Calculated properties

Compound; Symmetry; Case; Functional; Result; lab value
FeAsO4; Cmcm; -; r2SCAN+U; "density 4.62 g/cm³; energy above competing phases -28 meV/atom"; FeAsO4 (monoclinic, P21/c): density = 4.32 g/cm³ (single crystal, specific gravity)
Al7As5S3; Pmc2_1; -; r2SCAN+rVV10; "density 3.20 g/cm³; energy above competing phases 27 meV/atom; cohesive energy 4.18 eV/atom"; -
L10 CoNi; -; -; r2SCAN; magnetic moment 1.29 μB/atom; CoNi (Fm-3m): saturation moment per atom = 1.2 μB (extrapolated to 0 K and infinite field, magnetic induction)
WMoS4; P-6m2; H interstitial defect; r2SCAN+rVV10, against HSE06's band edges; "defect's donor level, below the conduction-band bottom 0.48 eV; defect's deepest level, from the nearer band edge 0.48 eV; formation energy of interstitial H⁺ at the valence-band top 1.44 eV"; -